Calculated properties

C10H18O6 (P21/c); r²SCAN+rVV10; bulk modulus 17 GPa
V4CrIr (Cmmm); DFT-r2SCAN; bulk modulus 187 GPa